Pb2WO5 (space group C2/m) by r²SCAN+rVV10 => density 8.28 g/cm³, energy above competing phases 23 meV/atom, cohesive energy 5.49 eV/atom
Pt2NiSi (space group #62) by r²SCAN => density 14.78 g/cm³, cohesive energy 5.68 eV/atom, states at Fermi level 0.22 per eV per atom
BaMn2Ru4O11 (space group #186) by r²SCAN => density 6.74 g/cm³, energy above competing phases 27 meV/atom, cohesive energy 5.25 eV/atom, states at Fermi level 0.16 per eV per atom
Y16C7AsS8 (space group #2) by HSE => density 4.92 g/cm³, energy above competing phases 13 meV/atom
Zr5NbC6 (space group C2/m) by r²SCAN => density 6.76 g/cm³, energy above competing phases -7 meV/atom, cohesive energy 7.67 eV/atom, states at Fermi level 0.18 per eV per atom
CaRu2As2 (space group #139) by r²SCAN => density 7.19 g/cm³, energy above competing phases -85 meV/atom, cohesive energy 4.82 eV/atom, states at Fermi level 0.27 per eV per atom
BaCu2Ge (space group Pmmn) by r²SCAN => density 6.42 g/cm³, energy above competing phases 60 meV/atom, cohesive energy 3.73 eV/atom, states at Fermi level 0.25 per eV per atom
Sr3Sn2O7 (space group #139) by r²SCAN => density 5.96 g/cm³, energy above competing phases 14 meV/atom, cohesive energy 5.21 eV/atom
Ag8Cu8Hg7NiGe8S32 (space group #5) by r²SCAN => density 5.45 g/cm³, energy above competing phases 13 meV/atom, cohesive energy 3.26 eV/atom, states at Fermi level 0.00 per eV per atom
LaGaSe2 (space group #166) by r²SCAN+rVV10 => density 5.23 g/cm³, energy above competing phases 210 meV/atom, cohesive energy 4.60 eV/atom
Ba7La16Cu4CoPt4O40 (space group #1) by HSE => density 7.32 g/cm³, energy above competing phases 43 meV/atom
Ag2MgSiS4 (space group #121) by r²SCAN => density 3.80 g/cm³, energy above competing phases 29 meV/atom, cohesive energy 3.75 eV/atom
Fe7Ni3 (space group C2/m) by r²SCAN => density 8.17 g/cm³, energy above competing phases 39 meV/atom, cohesive energy 4.70 eV/atom, states at Fermi level 0.68 per eV per atom
ScTe2 (space group #164) by r²SCAN+rVV10 => density 5.48 g/cm³, energy above competing phases 158 meV/atom, cohesive energy 4.09 eV/atom, states at Fermi level 0.60 per eV per atom
Nb3N2 (space group Immm) by r²SCAN => density 8.24 g/cm³, cohesive energy 6.85 eV/atom, states at Fermi level 0.544 per eV per atom
SmPd5As (space group #123) by r²SCAN => density 10.43 g/cm³, energy above competing phases -5 meV/atom, states at Fermi level 0.36 per eV per atom
layered perovskite Sr2IrO4 by r²SCAN+rVV10 => density 7.45 g/cm³, energy above competing phases 5 meV/atom, cohesive energy 5.52 eV/atom, states at Fermi level 0.33 per eV per atom
AuSCN (space group #160) by r²SCAN => density 5.00 g/cm³, energy above competing phases 543 meV/atom, cohesive energy 4.22 eV/atom
Sr2Al2O5 (space group #46) by r²SCAN => density 4.59 g/cm³, energy above competing phases 52 meV/atom, cohesive energy 5.99 eV/atom
Sn(SCN)F (space group #62) by rev-vdW-DF2 => density 3.30 g/cm³
stannite Cu2CdGeSe4 by r²SCAN+rVV10 => density 5.73 g/cm³, energy above competing phases 2 meV/atom, cohesive energy 3.46 eV/atom; vs experiment: density = 5.45 g/cm³ (α, stannite type)
Ag2PbO2 (space group #15) by r²SCAN+rVV10 => density 8.86 g/cm³, energy above competing phases 1 meV/atom, cohesive energy 3.67 eV/atom
Sc2N (space group Fd-3m) by r²SCAN => density 3.62 g/cm³, energy above competing phases 46 meV/atom, cohesive energy 5.70 eV/atom, states at Fermi level 0.70 per eV per atom
Pt3Sn2OsTe6 (space group #164) by r²SCAN+rVV10 => density 9.96 g/cm³, energy above competing phases 131 meV/atom, cohesive energy 4.38 eV/atom, states at Fermi level 0.21 per eV per atom
BaSe2S (space group #113) by r²SCAN+rVV10 => density 4.96 g/cm³, energy above competing phases 52 meV/atom, cohesive energy 3.91 eV/atom
Co4Ga13 (space group #12) by r²SCAN => density 7.79 g/cm³, energy above competing phases 82 meV/atom, cohesive energy 3.38 eV/atom, states at Fermi level 0.28 per eV per atom
Li2GeTe3 (space group #36) by r²SCAN+rVV10 => density 4.30 g/cm³, energy above competing phases 39 meV/atom, cohesive energy 3.04 eV/atom
Th2Pd2Sb (space group #127) by r²SCAN => density 11.07 g/cm³, energy above competing phases 30 meV/atom, cohesive energy 5.48 eV/atom, states at Fermi level 0.61 per eV per atom
CdGa4As4S (space group #160) by r²SCAN => density 5.16 g/cm³, energy above competing phases 8 meV/atom, cohesive energy 3.19 eV/atom
perovskite CaZrS3 by r²SCAN => density 3.39 g/cm³, energy above competing phases 29 meV/atom, cohesive energy 5.36 eV/atom
SnBrCl (space group #62) by r²SCAN+rVV10 => density 4.56 g/cm³, energy above competing phases -13 meV/atom, cohesive energy 3.12 eV/atom
ordered Mg0.75Hg0.25Te (space group #215) by r²SCAN+rVV10 => density 4.83 g/cm³, energy above competing phases 10 meV/atom, cohesive energy 2.81 eV/atom